DFT results

rev-vdW-DF2 gives the band of the wag of BH2 bonded to Si and Sn (one mode per cell) at the reacting site after the step BH3(g) → BH2* + H* (at the two atoms of one dimer (bare Si and bare Sn)) on Si(001)-2×1 surface without adsorbates (2.4 nm² per periodic cell) (remark: not checked against measurements; the product may have lower forms) an infrared intensity per cell for polarization perpendicular to the surface of 0.1 km/mol. r2SCAN+rVV10 predicts that the reaction B(C2H5)3(g) → B(C2H5)2* + C2H5* (dissociative adsorption; B(C2H5)2 goes to the Al adatom and C2H5 to the Al rest atom) at an adatom and the nearest rest atom (bare Al and bare Al) on clean AlN(0001)-2×2 with Al adatoms (1.00 nm² cell) (remark: not checked against measurements) has an adsorption energy E_ads of the reactant (negative = exothermic) of -1.40 eV and a ΔE_rxn (separated reactants → product) of -1.13 eV. optB88-vdW//rev-vdW-DF2 gives detachment of PF3 from surface-bound Pt(PF3), with both PF3 and Pt staying adsorbed, on Pt(111) (remark: the same calculation in rev-vdW-DF2 missed its lab check) an activation energy (Ea) relative to the adsorbed reactant state of 0.57 eV. r2SCAN on r2SCAN+rVV10 geometries predicts that the reaction C=C + HCl → C(Cl)-CH of one molecule with one C=C bond in hydrogenated amorphous carbon (a-C:H) with 36% H (modelled as C96H54) (at one 1.34 Å bond picked for a low transition state, with the attacked C bonded to 3 C, and the double bond's other C to 1 H and 2 C at angles of 110° and 126° to the bond) (remark: not checked against measurements; the glass is a bond-switching model) has a pre-reactive complex energy relative to the separated reactants (free molecule and empty glass) of 0.00 eV. DFT (PBEsol) gives the band of the O-H stretch of OH bonded to Si (the lower in wavenumber of 2 such; 2 modes per cell) at the reacting site after the step O-HfCl3* + Me2NNH2 → O-HfCl2(NHNMe2)* + HCl (earlier: HfCl4 binds at O-H and loses Cl as HCl) on hydroxylated α-cristobalite SiO2(101) (single silanols, 4.9 OH/nm²) (1.6 nm² per periodic cell) (remark: not checked against measurements; the product may have lower forms; rough, from few k-points) an in-plane IR intensity per cell (x + y) of 480 km/mol. r2SCAN on r2SCAN+rVV10 geometries predicts that a Cl atom (bonded to Ge of the surface; one of 2 alike) of reacted GeCl4 (split into Cl2Ge (on Ge) and 2 × Cl (on Ge)) on adsorbate-free Ge(100) with buckled Ge-Ge dimers in a p(2×2) arrangement (adsorbed at an areal density of 0.78/nm²) (remark: other products may be lower) has a Q_Bader of Cl (ground state) of -0.58 e, a q_Bader(Cl) with the core hole (hole charge included) of 0.06 e, a number of electrons gained by the adsorbate on core-hole formation from Bader analysis, which overestimates the charge transfer of 0.27 and an initial-state ΔBE(Cl 2p3/2) range across like atoms (max − min) of 0.31 eV. r2SCAN+rVV10//rev-vdW-DF2 gives the reaction Rh(hfac)(CO)2* → Rh(CO)2* + hfac* on Rh(111) precovered with 15.9 Zn per nm² (1.57 nm² cell, hfac: hexafluoroacetylacetonate) (remark: the same calculation in rev-vdW-DF2 missed its lab check on clean surfaces' barriers; the slab's lower magnetic state isn't used) an activation energy (Ea) relative to the adsorbed reactant state of 0.41 eV, an Ea,app (from the gas-phase reactant) of -1.16 eV and a difference in gas-referenced transition-state energy between the covered and clean surfaces (covered − clean) of 2.21 eV. ωB97M-V//r2SCAN+rVV10 predicts that the reaction Hf* + F* + Htfac(g) → Hf(tfac)* + HF(g) (tfac = trifluoroacetylacetonate) at a top Hf atom (originally bonded to 6 F; already out on the surface, 6.3 Å from its lattice site) on fluorinated monoclinic HfO2(-111), with 18.3 F per nm² (in a rebuilt form of the surface, 1.31 nm² cell) (remark: not checked against measurements; the surface has many rebuilt forms, and lower ones may exist; the surface is metastable, as it has a lower form) has a ligand uptake energy (negative = exothermic) of -1.25 eV.